HSE06 predicts that NaCl-type neptunium monosulfide (+1.6% (001) biaxial strain) (remark: doubtful: the cells may be in different spin or electronic states, so their differences needn't come from the stated change) has a magnetization M of 2.21 μB per atom. r2SCAN+rVV10 gives monoclinic NiOF<sub>3</sub> (C2/m) (uniaxial strain ∥ [010]: -2.4%) (remark: doubtful) a magnetization M of 0.40 μB per atom. GAM gives orthorhombic FeRhNi<sub>6</sub> (Fmmm) a magnetization M of 1.00 μB per atom. HSE06 gives monoclinic FeMnO<sub>3</sub> (P2<sub>1</sub>/m) a magnetization M of 1.40 μB per atom. When CdCr2S4 (Fd-3m) is measured, the saturation moment per atom is 0.86 μB (spinel). HSE03 predicts that spinel CdCr2S4 (Fd-3m) has a magnetization M of 0.86 μB per atom. AM05 gives orthorhombic Mn<sub>3</sub>FeHg<sub>2</sub>Al<sub>2</sub> (Fmmm) a magnetization M of 1.34 μB per atom. WC gives hexagonal VPd<sub>3</sub> (P6<sub>3</sub>/mmc) a magnetization M of 0.00 μB per atom. rVV10+SOC gives trigonal VPt<sub>3</sub>S<sub>3</sub>Se<sub>5</sub> (P3m1) a magnetization M of 0.10 μB per atom. r2SCAN predicts that rhombohedral Fe<sub>6</sub>GaSi (R-3m) has a magnetization M of 1.78 μB per atom. r2SCAN predicts that cubic MoCo<sub>4</sub>Pt (F-43m) (+3% (001) biaxial strain, out-of-plane dimension fixed) (remark: doubtful) has a magnetization M of 1.07 μB per atom. N12-SX gives MnSnCl6 (P312) (remark: not the ground state) a magnetization M of 0.62 μB per atom. optB88-vdW predicts that tetragonal MnCu<sub>14</sub>Sn (P4/mmm) has a magnetization M of 0.26 μB per atom. r2SCAN gives tetragonal Mn<sub>3</sub>Ir (I4/mmm) (+2.4% (001) biaxial strain, out-of-plane dimension fixed) a magnetization M of 2.05 μB per atom. rev-vdW-DF2 gives monoclinic TaTiVZrS<sub>8</sub> (P2/m) a magnetization M of 0.13 μB per atom. r2SCAN predicts that orthorhombic Fe<sub>4</sub>PtNi (Cmmm) (+1.6% (001) biaxial strain) has a magnetization M of 2.05 μB per atom. HISS predicts that PtCo4Ni3 (Pmm2) (+2% biaxial strain in the (010) plane) (remark: doubtful: the cells may be in different spin or electronic states, so their differences needn't come from the stated change) has a magnetization M of 1.39 μB per atom.